- adsorbate-free Pt(111), one impact of a neutral 14.3 eV Xe atom, 45° off normal, 0 K slab, initial line of flight 1.59 and 1.69 Å from two Pt atoms of the top layer, depth z positive into the slab from the outermost host atom: r2SCAN molecular dynamics (remark: one trajectory, not a mean) kinetic energy of the slab (at 83.9 fs) 0.88 eV, kinetic energy of the slab (at 91.2 fs) 1.90 eV, kinetic energy of the slab (at 130.7 fs) 2.91 eV, kinetic energy of the slab (at 168.8 fs) 2.71 eV, kinetic energy of the slab (at 224.5 fs) 1.80 eV, kinetic energy of the slab (at 261.6 fs) 1.90 eV
- bare Si(100)-p(2×2) surface with asymmetric dimers, one impact of a neutral 25 eV Ar atom, impact along the surface normal, target point offset 0.1 Å from the highest Si, initial lateral distances 0.10 Å to top Si and 1.82 Å to subsurface Si (1.4 Å deep), substrate temperature 0 K, depths referenced to the highest host atom, positive inward: r2SCAN molecular dynamics (remark: one trajectory, not a mean) kinetic energy of the slab (at 57.2 fs) 13.94 eV, kinetic energy of the slab (at 98.5 fs) 8.45 eV, kinetic energy of the slab (at 182.1 fs) 6.38 eV, kinetic energy of the slab (at 260.1 fs) 5.85 eV, kinetic energy of the slab (at 323.1 fs) 5.52 eV, kinetic energy of the slab (at 383.1 fs) 6.38 eV
- bare W(100), one impact of a neutral 15 eV He atom, incident along the normal, on a line that passes 1.86 Å from W at the top and 1.99 Å from W at the top, slab at 0 K, depths below the host's highest atom, negative above it: r2SCAN molecular dynamics (remark: one trajectory, not a mean) kinetic energy of the slab (at 17.4 fs) 0.29 eV, kinetic energy of the slab (at 20.8 fs) 0.49 eV, kinetic energy of the slab (at 22.8 fs) 0.75 eV, kinetic energy of the slab (at 30.5 fs) 1.97 eV, kinetic energy of the slab (at 41.7 fs) 2.69 eV, kinetic energy of the slab (at 50.5 fs) 1.97 eV